- CaCuAu (C2/m): DFT (r2SCAN) resistivity times mean free path along worst axis 20.5 ×10⁻¹⁶ Ω m²
- In2KMg3 (Immm, No. 71): DFT (r2SCAN) colour CIELAB (L*) 83, colour CIELAB (a*) -2, colour CIELAB (b*) -3, colour CIELAB (C*) 4
- Rb2K3OsO6 (C2/m): DFT (r2SCAN) field gradient Vzz (Rb) 10.5 ×10²¹ V/m², field gradient's asymmetry (Rb) 0.15, quadrupole coupling size (Rb) 33.8 MHz, highest NQR line (Rb) 17.0 MHz
- NaCaHgSb (F-43m): r2SCAN+rVV10 volume 26.5 Å³/atom
- GdNiO2 (C2/m, No. 12): r2SCAN+U shifted to the HSE06 gap refractive index at long wavelengths 2.18, electronic permittivity 4.77, refractive index at 589 nm 2.34, birefringence at long wavelengths 0.252, birefringence at 589 nm 0.394, Abbe number 8.3
- Zr3PtC (Imma): DFT (r2SCAN) mean Bader charge (Zr) 1.66 e, mean Bader charge (Pt) -2.71 e, mean Bader charge (C) -2.27 e
- Cl6CsSnTl (P312, No. 149): r2SCAN + SOC valence spin splitting 19 meV, conduction spin splitting 0.00 meV
- Au5Sc (C2/m, No. 12): DFT (r2SCAN) mean Bader basin volume (Sc) 10.1 Å³, mean Bader basin volume (Au) 19.4 Å³
- Al9Fe3Y (C2/m, No. 12): DFT (r2SCAN) mean Bader charge (Y) 1.55 e, mean Bader charge (Fe) -2.26 e, mean Bader charge (Al) 0.58 e
- CaF8Li2Sn (I-4, No. 82): r2SCAN shifted to the HSE06 gap onset of direct absorption at 1 per μm 7.44 eV, calculated onset above band gap 0.20 eV, onset of direct absorption at 10 per μm 7.76 eV, direct absorption at 589 nm 0.00 per μm, efficiency of an ideal solar cell 0.5 μm thick by direct absorption 0.0 %
- CsLaMgBr6 (P-31c): r2SCAN+rVV10 band centre from the valence band top (filled shells, Br 4p) -0.87 eV
- Al12Mg16Y (I-43m, No. 217): DFT (r2SCAN) (remark: metallic, and in good metals electrons carry most of the heat) bulk over shear modulus 2.29, longitudinal sound speed 6.19 km/s, transverse sound speed 3.25 km/s, mean sound speed 3.63 km/s, Debye temperature 400 K, minimum lattice thermal conductivity 0.96 W/(m K)